First-principles data

According to r²SCAN, Ti$_2$O$_9$P$_2$ (P$\bar{1}$) (at 300 K) has a four-phonon percentage of the total scattering rate of heat-carrying phonons of 9 and a tunnelling contribution as a percentage of thermal conductivity of 13.
At the r²SCAN level, Ca(HSeO$_3$)$_2$·H$_2$O (P$\bar{1}$) (at 300 K) shows a four-phonon percentage of the total scattering rate of heat-carrying phonons of 10 and a tunnelling contribution as a percentage of thermal conductivity of 29.